Calculated properties

formula, symmetry, method, result
K2NaAlF6, Fm-3m, PBE+D3, calculated smallest direct gap 6.896 eV
LiRb₃O₂, #224, DFT (r2SCAN), hole mass (harmonic mean over directions) 3.245 m_e